DFT results

According to HSEsol, monoclinic LaRb2CsF6 (space group C2/m, monoclinic) has a calculated Eg (direct) of 7.497 eV.